r²SCAN predicts that FeNi₅Ga₂ (I4/mmm) has an electronic DOS in a window of about ±0.4 eV centered on the Fermi energy of 0.598 states/eV per atom, a spin polarization P close to the Fermi level of -51.81 %, a frequency of the highest optical mode at Γ in the computed cell of 302.4 cm^-1 and a maximum local spin moment of 2.866 μ_B. r²SCAN gives FePtNi10 (C2/m) (-2.4% uniaxial strain along [010], other dimensions held) an electronic DOS in a window of about ±0.4 eV centered on the Fermi energy of 0.936 states/eV per atom, a spin polarization P close to the Fermi level of -69.70 %, a maximum local spin moment of 3.222 μ_B, a total energy per atom referenced to zero strain of 6.216 meV atom⁻¹ and a σ_uniaxial (tensile > 0) of -7.664 GPa. PBEsol predicts that AgPd (P4/nmm) (4:4 superlattice) has an electronic DOS in a window of about ±0.4 eV centered on the Fermi energy of 0.891 states/eV per atom. r²SCAN predicts that BaSrRu₄P₄ (Cmmm) has an electronic DOS in a window of about ±0.4 eV centered on the Fermi energy of 0.334 states/eV per atom, a frequency of the highest optical mode at Γ in the computed cell of 405.2 cm^-1 and a mixing energy relative to BaRu₂P₂ and SrRu₂P₂ in the I4/mmm structure of 10.77 meV atom⁻¹. PBEsol predicts that L10 MnPd (P4/mmm) (-2.25% strain along [110], no Poisson relaxation) has an electronic DOS in a window of about ±0.4 eV centered on the Fermi energy of 0.548 states/eV per atom, a frequency of the highest optical mode at Γ in the computed cell of 238.8 cm^-1, a maximum local spin moment of 3.783 μ_B, a total energy per atom referenced to zero strain of 6.487 meV atom⁻¹ and a σ_uniaxial (tensile > 0) of -6.649 GPa. When unstrained MnPd (CuAuI type, P4/mmm) is measured, the ordered moment is 4.4 μB (for Mn, 298 K, neutron diffraction). PBEsol predicts that IrPtO₄ (Cmmm) has an electronic DOS in a window of about ±0.4 eV centered on the Fermi energy of 0.540 states/eV per atom and a frequency of the highest optical mode at Γ in the computed cell of 764.3 cm^-1. SG4 gives TaRu (Pmmn) (on the lattice of MoRu) an electronic DOS in a window of about ±0.4 eV centered on the Fermi energy of 1.073 states/eV per atom, an unscreened plasma energy averaged over polarisation directions of 6.630 eV and a direction-averaged resistivity scaling figure of merit (ρ0λ) of 5.652 10⁻¹⁶ Ω m². r2SCAN+D3(BJ)-ATM predicts that TaNbRu₃ (Cmcm) has an electronic DOS in a window of about ±0.4 eV centered on the Fermi energy of 0.620 states/eV per atom and a mixing energy relative to Ta₂Ru₃ and Nb₂Ru₃ in the I4/mmm structure of 0.752 meV atom⁻¹. LDA gives WNbS₂Se₂ (Cm) an electronic DOS in a window of about ±0.4 eV centered on the Fermi energy of 0.399 states/eV per atom. HSE06 predicts that Sc3HfTa2P6 (C2/m) (on the lattice of Sc3HfZr2P6) has an electronic DOS in a window of about ±0.4 eV centered on the Fermi energy of 0.304 states/eV per atom. HSE06 predicts that BaCaMo₄O₈ (Amm2) (+1.2% uniaxial strain parallel to [001]) has an electronic DOS in a window of about ±0.4 eV centered on the Fermi energy of 0.185 states/eV per atom, a total energy per atom referenced to zero strain of 1.474 meV atom⁻¹ and a σ_uniaxial (tensile > 0) of 3.417 GPa. r2SCAN+D3(BJ)-ATM predicts that CaY₂Ag₂Au (I4mm) has an electronic DOS in a window of about ±0.4 eV centered on the Fermi energy of 0.618 states/eV per atom. r²SCAN gives SnGe₉ (Imm2) an electronic DOS in a window of about ±0.4 eV centered on the Fermi energy of 0.027 states/eV per atom. LDA (VWN) gives RhZr2 (I4/mcm) an electronic DOS in a window of about ±0.4 eV centered on the Fermi energy of 1.247 states/eV per atom. r2SCAN-L gives L12 TiPt3 (Pm-3m) an electronic DOS in a window of about ±0.4 eV centered on the Fermi energy of 0.755 states/eV per atom. SCAN predicts that TiNb₂ (P6₃/mmc) has an electronic DOS in a window of about ±0.4 eV centered on the Fermi energy of 1.132 states/eV per atom. r2SCAN+D3(BJ)-ATM+SOC predicts that IrInO₄ (I4₁md) (lattice parameters set to IrAlO₄ values) has an electronic DOS in a window of about ±0.4 eV centered on the Fermi energy of 0.398 states/eV per atom. HSE06+D3(BJ) gives ZrMo₂Se₈ (C2/m) an electronic DOS in a window of about ±0.4 eV centered on the Fermi energy of 0.354 states/eV per atom. TASK gives MnVCo₆Al₄ (I4/mmm) (remark: doubtful) an electronic DOS in a window of about ±0.4 eV centered on the Fermi energy of 0.397 states/eV per atom, a spin polarization P close to the Fermi level of 38.39 % and a maximum local spin moment of 3.579 μ_B. AM05 gives Zr2ZnN (C2/m) an electronic DOS in a window of about ±0.4 eV centered on the Fermi energy of 0.504 states/eV per atom. PBEsol gives Fe₆Ir₂RhAu₃ (C2/m) an electronic DOS in a window of about ±0.4 eV centered on the Fermi energy of 0.865 states/eV per atom, a spin polarization P close to the Fermi level of -21.76 %, a G_VRH of 94.29 GPa, a polycrystalline Young's modulus (Hill) of 246.0 GPa, a frequency of the highest optical mode at Γ in the computed cell of 252.5 cm^-1 and a maximum local spin moment of 2.870 μ_B. LDA (VWN) gives HfPtGa (P6̄m2) an electronic DOS in a window of about ±0.4 eV centered on the Fermi energy of 0.649 states/eV per atom. PBEsol predicts that WAuSe₄ (P2/m) (lattice parameters set to CrAuSe₄ values) has an electronic DOS in a window of about ±0.4 eV centered on the Fermi energy of 0.464 states/eV per atom and a frequency of the highest optical mode at Γ in the computed cell of 223.0 cm^-1. HSE06 gives LaGdGa₂Al₆ (Amm2) an electronic DOS in a window of about ±0.4 eV centered on the Fermi energy of 0.404 states/eV per atom, a spin polarization P close to the Fermi level of 0.57 %, a G_VRH of 25.21 GPa, a polycrystalline Young's modulus (Hill) of 68.16 GPa, a frequency of the highest optical mode at Γ in the computed cell of 371.7 cm^-1 and a maximum local spin moment of 7.209 μ_B. HSE06 gives HfNi₂Si₂ (Fmmm) an electronic DOS in a window of about ±0.4 eV centered on the Fermi energy of 0.355 states/eV per atom. LDA gives VIrRhZn (Imm2) an electronic DOS in a window of about ±0.4 eV centered on the Fermi energy of 0.729 states/eV per atom. AM05 gives MnCuPt₈ (P4/m) (remark: not the ground state) an electronic DOS in a window of about ±0.4 eV centered on the Fermi energy of 1.114 states/eV per atom, a spin polarization P close to the Fermi level of 6.99 % and a maximum local spin moment of 3.662 μ_B. LDA predicts that PtPdCoNi (Imma) has an electronic DOS in a window of about ±0.4 eV centered on the Fermi energy of 1.515 states/eV per atom, a spin polarization P close to the Fermi level of -57.25 % and a maximum local spin moment of 1.889 μ_B. HSE06 predicts that Sc₃HfCu₂ (P4/mmm) has an electronic DOS in a window of about ±0.4 eV centered on the Fermi energy of 0.725 states/eV per atom. BLYP gives Ti₂V₂Mn (I4/mmm) an electronic DOS in a window of about ±0.4 eV centered on the Fermi energy of 1.353 states/eV per atom. r²SCAN gives Ti6Nb2VZn3 (Cmmm) (+1.2% biaxial strain in the (001) plane) an electronic DOS in a window of about ±0.4 eV centered on the Fermi energy of 1.270 states/eV per atom, a total energy per atom referenced to zero strain of 2.244 meV atom⁻¹ and an average in-plane normal stress (+ tensile, − compressive) of 1.603 GPa. r²SCAN predicts that Ta3Nb5Mo4 (I4/mmm) has an electronic DOS in a window of about ±0.4 eV centered on the Fermi energy of 0.924 states/eV per atom, a frequency of the highest optical mode at Γ in the computed cell of 245.7 cm^-1 and a mixing energy relative to Ta₂Mo and Nb₂Mo in the P4/mmm structure of 3.823 meV atom⁻¹.